Task: estimate the r2SCAN meta-GGA result for Ba₂MgReN₄ (barium magnesium rhenium nitride) [P2₁/m, #11].
Answer: density of states at the Fermi level with spin-orbit coupling 0.43 per eV per atom

Task: estimate the r2SCAN meta-GGA result for intermetallic Hf₆RhAl₂ [P6̄2m, #189].
Answer: density of states at the Fermi level with spin-orbit coupling 0.89 per eV per atom and cohesive energy with SOC 5.85 eV/atom

Task: estimate the r2SCAN meta-GGA result for intermetallic Ca₃Au₄In₇ [C2/m, #12].
Answer: density of states at the Fermi level with spin-orbit coupling 0.36 per eV per atom

Task: estimate the r2SCAN meta-GGA result for Ta2MoMn [Fm-3m].
Answer: density of states at the Fermi level with spin-orbit coupling 0.42 per eV per atom

Q: What does r2SCAN meta-GGA give for YRu₄Sb₁₂ (yttrium ruthenium antimonide) [Im3̄, #204]?
A: The density of states at the Fermi level with spin-orbit coupling is 0.53 per eV per atom.

Task: estimate the r2SCAN meta-GGA result for intermetallic Sr₂Rh₃PtGa₄ [P4̄m2, #115].
Answer: density of states at the Fermi level with spin-orbit coupling 0.38 per eV per atom

Q: What does r2SCAN meta-GGA give for intermetallic LaPt₂Zn₉ [I4₁/amd, #141]?
A: The density of states at the Fermi level with spin-orbit coupling is 0.45 per eV per atom and the cohesive energy with SOC is 2.77 eV/atom.

Q: What does r2SCAN meta-GGA give for intermetallic Hf₄CuGa₃ [Pmm2, #25]?
A: The density of states at the Fermi level with spin-orbit coupling is 0.69 per eV per atom.

Task: estimate the r²SCAN+rVV10 result for Y4BiAs2Se [P2/m].
Answer: density of states at the Fermi level with spin-orbit coupling 0.25 per eV per atom

Q: What does r2SCAN meta-GGA give for LaIr₄Si₂ (lanthanum iridium silicide) [P4₂/mnm, #136]?
A: The density of states at the Fermi level with spin-orbit coupling is 0.43 per eV per atom and the cohesive energy with SOC is 6.32 eV/atom.

Q: What does r2SCAN meta-GGA give for Ca₂IrO₄ (calcium iridium oxide) [I4₁/acd, #142]?
A: The density of states at the Fermi level with spin-orbit coupling is 0.22 per eV per atom and the cohesive energy with SOC is 5.37 eV/atom.

Task: estimate the r2SCAN meta-GGA result for intermetallic Sc₄Ir₂Zn [R3̄m, #166].
Answer: density of states at the Fermi level with spin-orbit coupling 0.64 per eV per atom and cohesive energy with SOC 5.13 eV/atom

Task: estimate the r2SCAN meta-GGA result for La4ZnSn8 [Pmm2].
Answer: density of states at the Fermi level with spin-orbit coupling 0.31 per eV per atom

Q: What does r2SCAN meta-GGA give for ordered CuSn₀.₅Si₀.₅As₂ [I4̄, #82]?
A: The density of states at the Fermi level with spin-orbit coupling is 0.49 per eV per atom.

Q: What does r2SCAN meta-GGA give for MgAgInSn [Cm]?
A: The density of states at the Fermi level with spin-orbit coupling is 0.31 per eV per atom.

Q: What does r2SCAN meta-GGA give for ReRh2Pt2 [I4/mmm]?
A: The density of states at the Fermi level with spin-orbit coupling is 0.94 per eV per atom.

Task: estimate the r2SCAN meta-GGA result for intermetallic Ta₂WCr [Fm3̄m, #225].
Answer: density of states at the Fermi level with spin-orbit coupling 0.89 per eV per atom and cohesive energy with SOC 6.50 eV/atom

Q: What does r2SCAN meta-GGA give for intermetallic ZrTa₄Nb [P3̄m1, #164]?
A: The density of states at the Fermi level with spin-orbit coupling is 1.43 per eV per atom and the cohesive energy with SOC is 6.91 eV/atom.

Task: estimate the r2SCAN meta-GGA result for intermetallic Mg₂Ni₃Sn₃ [P6₃/mcm, #193].
Answer: density of states at the Fermi level with spin-orbit coupling 0.41 per eV per atom

Q: What does r2SCAN meta-GGA give for Be2SnAs3 [Cc]?
A: The density of states at the Fermi level with spin-orbit coupling is 0.33 per eV per atom.

Q: What does r2SCAN meta-GGA give for Ca3Ag2Sn3 [Cmcm]?
A: The density of states at the Fermi level with spin-orbit coupling is 0.38 per eV per atom.

Task: estimate the r2SCAN meta-GGA result for EuFeOsP₂ (europium iron osmium phosphide) [I4̄m2, #119].
Answer: density of states at the Fermi level with spin-orbit coupling 0.54 per eV per atom

Task: estimate the r2SCAN meta-GGA result for intermetallic Sr₂Pd₄PtBi₃ [P4̄m2, #115].
Answer: density of states at the Fermi level with spin-orbit coupling 0.58 per eV per atom

Q: What does r2SCAN meta-GGA give for La₃Y₂TaN₆ (lanthanum yttrium tantalum nitride) [C2/m, #12]?
A: The density of states at the Fermi level with spin-orbit coupling is 0.23 per eV per atom and the cohesive energy with SOC is 6.28 eV/atom.

Q: What does r2SCAN meta-GGA give for intermetallic MgAu₅ [C2/m, #12]?
A: The density of states at the Fermi level with spin-orbit coupling is 0.28 per eV per atom.

Q: What does r2SCAN meta-GGA give for CaIr2GeSi [I4mm]?
A: The density of states at the Fermi level with spin-orbit coupling is 0.25 per eV per atom.

Task: estimate the r2SCAN meta-GGA result for Nd₃Pt₇Sb₄ (neodymium platinum antimonide) [C2/m, #12].
Answer: density of states at the Fermi level with spin-orbit coupling 0.44 per eV per atom

Q: What does r²SCAN+rVV10 give for FeTa2S5 [Cmcm]?
A: The density of states at the Fermi level with spin-orbit coupling is 0.11 per eV per atom and the cohesive energy with SOC is 5.50 eV/atom.

Task: estimate the r²SCAN+rVV10 result for CeYTh2Se4 [P2/m].
Answer: density of states at the Fermi level with spin-orbit coupling 0.71 per eV per atom

Task: estimate the r2SCAN meta-GGA result for intermetallic Ba₂Au₃Zn₆ [P6̄2m, #189].
Answer: density of states at the Fermi level with spin-orbit coupling 0.46 per eV per atom

Q: What does r2SCAN meta-GGA give for ScAuSi (scandium gold silicide) [P6̄2m, #189]?
A: The density of states at the Fermi level with spin-orbit coupling is 0.22 per eV per atom.

Q: What does r2SCAN meta-GGA give for Pd₆Sn₂Sb (palladium tin antimonide) [P6̄2m, #189]?
A: The density of states at the Fermi level with spin-orbit coupling is 0.22 per eV per atom.